near-interface O vacancy in a-Al<sub>2</sub>O<sub>3</sub>/β-Ga<sub>2</sub>O<sub>3</sub>(-201), 3.4 Å into the amorphous Al2O3 from interface 2, at a site bonded to 3 Al, Fermi level at the VBM of β-Ga2O3, against O2 molecules
functional: r2SCAN
remark: one site in one model; a nearby site is lower; a lower state of another sort isn't counted; a lower structure may be missing; not checked against measurements
E<sub>form</sub>(q = +2): 0.35 eV

gaseous Ni(EtCp)H⁺, doublet, cation of: (ethylcyclopentadienyl)hydridonickel
functional: ωB97X-D3(BJ)
ZPE: 4.018 eV

gaseous ScCl2I, name: dichloroiodoscandium
functional: ωB97M-V without VV10//ωB97X-D3(BJ)
remark: not checked against measurements
mean static electronic polarizability ⟨α⟩: 14.5 Å3

monoclinic P21/c ZrO<sub>2</sub> with 6.25% cation-site Pb doping and 3.12% of O sites vacant for charge compensation, fully relaxed, single Zr<sub>30</sub>Pb<sub>2</sub>O<sub>62</sub> SQS
functional: r2SCAN+rVV10
β angle: 98.5 deg
cell volume divided by the number of cation sites: 35.38 Å3